Compound, Case, Functional, E_vac − E_CBM [eV]
hexagonal Li₃P(101̄0) slab, 14.6 Å film, DFT-PBEsol, 3.57